{"compound": "F-covered AlN(0001) (3 F per 4 topmost Al)", "system": "Cl atom (bonded to B) of intact adsorbed BCl3, adsorption density 1.00 nm⁻²", "method": "HSE06 ΔSCF on r²SCAN+rVV10 geometries", "remark": "its lab check passed, but had no case like this; the slab has an unscreened polarization field; the slab's own field lowers the top's lines by roughly 0.55 eV against the substrate's; a bond of the surface opens", "Cl 2p3/2 binding energy (referenced to the vacuum level of the adsorbate-free surface, calibrated to one measured line) [eV]": 205.91}
{"compound": "β-silicon nitride", "system": "substitutional Ir on the Si site, direction-averaged, q = +1, n_def = 1e20 cm⁻³, carrier-phonon scattering not included", "method": "r²SCAN + T-matrix and Boltzmann transport", "remark": "this method missed its lab check on dopants that give free carriers; the defect's scattering is probably a little low; this method makes the pure crystal's conductivity far too high", "LTC at 300 K with a 20 nm boundary MFP [W/m·K]": 16.3, "LTC at 300 K with a 100 nm boundary MFP [W/m·K]": 27.2, "LTC at 300 K with a 1000 nm boundary MFP [W/m·K]": 36.3}
{"compound": "HfO2/SiO2 gate stack on Si0.5Ge0.5(001) biaxially strained to Si", "system": "Si atom (bonded to 2 Si at 2.40 to 2.44 Å and 1 Ge at 2.46 Å; 0.0 Å from the defect's centre; 0.2 Å into the Si0.5Ge0.5 from the Si0.5Ge0.5/SiO2 interface at the channel's upper face) at a Si dangling bond (backed by two Si and one Ge) (charge -1; 0.2 Å into the Si0.5Ge0.5 from the Si0.5Ge0.5/SiO2 interface at the channel's upper face) in a stack", "method": "r²SCAN ΔSCF on HSE06 geometries", "remark": "atoms' shifts narrowly missed their lab check; one small model of the interface; the alloy is an ordered stand-in; the frozen core made Si's shifts 12% too large in test molecules", "Si 2p core-level shift relative to the mean binding energy inside defect-free Si0.5Ge0.5 [eV]": -1.15}
{"compound": "disilicon dinitride oxide", "system": "silicon recoil atom, sinoite structure (c < b < a), 3 N and 1 O neighbours, 200-atom cell, 0 K, knock-on about 3° from [010], 31° from a bonded-neighbour direction, line of flight 0.9 Å from the N atom 1.5 Å ahead, one 51.4 eV recoil event", "method": "r²SCAN molecular dynamics", "recoil atom kinetic energy after 3.6 fs [eV]": 40.28, "recoil atom kinetic energy after 4.84 fs [eV]": 33.10, "recoil atom kinetic energy after 7.62 fs [eV]": 25.56, "recoil atom kinetic energy after 10.89 fs [eV]": 21.41, "recoil atom kinetic energy after 16.4 fs [eV]": 16.78, "recoil atom kinetic energy after 24.82 fs [eV]": 13.97}
{"compound": "gaseous PMe2(NEtMe)", "system": "name: (ethylmethylamino)dimethylphosphine", "method": "binary-encounter-Bethe (BEB) theory on G0W0 levels//ωB97X-D3(BJ)", "remark": "not checked against measurements", "total electron ionization cross section at 70 eV [Å²]": 21.9, "total electron ionization cross section at 100 eV [Å²]": 21.1, "total electron ionization cross section at 200 eV [Å²]": 16.4, "total electron ionization cross section at 500 eV [Å²]": 9.47, "total electron ionization cross section at 1000 eV [Å²]": 5.70}
{"compound": "amorphous In-Ga oxide (In:Ga = 1:1)", "system": "O atom (bonded to 3 In at 2.02 to 2.22 Å), defect-free, quenched sample 5", "method": "r²SCAN with semicore states", "remark": "such values missed their lab check; a learned potential made the glass", "¹⁷O quadrupolar coupling constant C_Q [MHz]": 3.29}
{"compound": "α-cristobalite SiO2(101) with 4.9 NH2 per nm²", "system": "etch step (*O)SiF3 + HCl(g) → *OH + SiClF3(g) (HCl breaking the last Si-O back bond; once the site has reacted with 2 HF), 1.63 nm² cell", "method": "transition-state theory on HSE06-D3(BJ)//r²SCAN+rVV10 with a ωB97M-V cluster correction", "remark": "r2SCAN+rVV10 missed its lab check on barriers; a higher saddle may lie on the way; a proton is already shared or passed in the adsorbed state; the surface is metastable, as it has a lower form", "log10 of the rate constant in s⁻¹ for reaction from the adsorbed state at 25 °C": -16.8, "log10 of the rate constant in s⁻¹ for reaction from the adsorbed state at 250 °C": -4.0, "log10 of the rate constant in s⁻¹ for reaction from the adsorbed state at 600 °C": 2.8}
{"compound": "a-InGaZnO (In:Ga:Zn = 2:3:1)", "system": "O atom (bonded to 2 In, 1 Ga and 1 Zn; to 2 In and 1 Zn without the defect; 3.63 Å from the defect) at interstitial H (charge +1; as a hydroxyl; nearest metals Ga at 2.5 Å, Zn at 2.6 Å, Zn at 2.8 Å, In at 2.9 Å and In at 2.9 Å)", "method": "LAK on r²SCAN geometries", "remark": "such values missed their lab check; a learned potential made the glass; the sign means little, as η is near 1", "¹⁷O quadrupolar coupling constant C_Q [MHz]": -1.26}
{"compound": "platinum dialuminide", "space_group": "No. 225", "system": "fluorite, sheared on the (111) plane in the [-1-12] direction, all other stresses relaxed to zero", "method": "RPBE", "remark": "the same calculation in r2SCAN missed its lab check; in r2SCAN an instability sets in before the peak", "ideal shear strength (first maximum of the true stress) [GPa]": 2.33}
{"compound": "Al(C2H5)3 adsorbed on the N(CH3)2-precovered (3.4 nm⁻²), Al/Sc-terminated Al3Sc(111) surface", "system": "surface cell area 1.16 nm²", "method": "r²SCAN+rVV10//rev-vdW-DF2", "remark": "a rough estimate, and no saddle", "adlayer penetration energy, referenced to the gas-phase molecule [eV]": 0.42}
{"compound": "hydroxylated bixbyite Y2O3(111) surface with 3.1 bridging OH groups per nm²", "system": "O atom (in ClMoO2; bonded to Mo) of reacted MoO2Cl2 (split into ClMoO2 (on O and Y) and Cl (on Y)), adsorption density 0.52 nm⁻²", "method": "HSE06 ΔSCF on r²SCAN+rVV10 geometries", "remark": "its lab check passed, but had no case like this; other products may be lower", "O 1s binding energy (referenced to the vacuum level of the adsorbate-free surface, calibrated to one measured line) [eV]": 534.77, "ΔBE(O 1s) vs. the substrate peak [eV]": 1.97}
{"compound": "gas-phase proton-transfer reaction Si(CH3)(NH2)3 + NH3 → Si(NH2)4 + CH4", "method": "PW6B95-D3(BJ)//ωB97X-D3(BJ)", "298 K reaction enthalpy [kJ/mol]": -74.1}